Calculated properties

crystal & space group & theory & remark & result \\
\hline
Mg8Ir2Bi3 intermetallic & Cmmm & DFT (r2SCAN) & - & nearest-neighbour Mg–Ir distance 2.67 Å; shortest Mg–Mg bond length 2.70 Å; nearest-neighbour Mg–Bi distance 2.92 Å \\
C26H48Cl2P2Pd & P1 & r2SCAN+rVV10 & - & stiffness matrix element C24 0.1 GPa; stiffness matrix element C25 0.1 GPa; stiffness matrix element C26 0.7 GPa; stiffness matrix element C34 -1.5 GPa; stiffness matrix element C35 1.2 GPa; stiffness matrix element C36 -0.3 GPa \\
ScRhPd2 & P4/mmm & DFT (r2SCAN) & - & interband contribution to ε2 at 0.5 eV 41; interband contribution to ε2 at 0.75 eV 42; interband contribution to ε2 at 1 eV 33; interband contribution to ε2 at 1.25 eV 28; interband contribution to ε2 at 1.5 eV 22; interband contribution to ε2 at 2 eV 15 \\
As4 O3 Sr10 & I4/mmm & r2SCAN+rVV10 & - & Sr 4d partial density of states at the Fermi level per eV per Sr atom 0.52; As 4s partial density of states at the Fermi level per eV per As atom 0.038; As 4p partial density of states at the Fermi level per eV per As atom 0.056; O 2p partial density of states at the Fermi level per eV per O atom 0.007 \\
Ba2Sn3S8 & C2/m & r2SCAN+rVV10 & - & calculated smallest direct gap 1.48 eV; calculated band-gap energy (incl. SOC) 1.37 eV \\
Ba2 Mg1 O8 P2 & P2_1/c & DFT (r2SCAN) & - & number of 5p electrons per barium atom in filled states 5.9; occupied Ba 5p band center relative to the valence band maximum -10.37 eV; number of 3p electrons per phosphorus atom in filled states 1.1; occupied P 3p band center relative to the valence band maximum -4.73 eV; number of 2p electrons per oxygen atom in filled states 5.2; occupied O 2p band center relative to the valence band maximum -2.47 eV \\
Y4CuTeSe2 & P2/m & r2SCAN+rVV10 & - & stiffness matrix element C44 54.0 GPa; stiffness matrix element C55 53.8 GPa; stiffness matrix element C66 34.3 GPa; stiffness matrix element C15 -18.8 GPa; stiffness matrix element C25 25.1 GPa; stiffness matrix element C35 -2.6 GPa \\
L12 VCo3 & - & DFT (r2SCAN) & - & V 3d partial density of states at the Fermi level per eV per V atom 0.21; Co 3d partial density of states at the Fermi level per eV per Co atom 0.76 \\
Pr3Au3Bi4 & I-43d & hybrid DFT (HSE06) & 4f levels left out & calculated smallest direct gap 0.78 eV \\
CoRhP (cobalt rhodium phosphide) & F-43m & DFT (r2SCAN) & metallic, and in good metals electrons carry most of the heat & Pugh's ratio B/G 2.54; speed of longitudinal sound waves 6.59 km s⁻¹; speed of sound (transverse waves) 3.35 km s⁻¹; average sound speed v_avg 3.75 km s⁻¹; TD 480 K; lower limit of lattice thermal conductivity 1.4 W/m·K \\
YbIrF7 (ytterbium iridium fluoride) & P2_1 & DFT (r2SCAN) & - & number of 2p electrons per fluorine atom in filled states 5.5; occupied F 2p band center relative to the valence band maximum -4.53 eV \\
As2 Ge2 Se5 & P-3m1 & r2SCAN+rVV10 & - & conduction-band effective mass parallel to the ab plane 0.13 m0; me* along c 0.78 m0 \\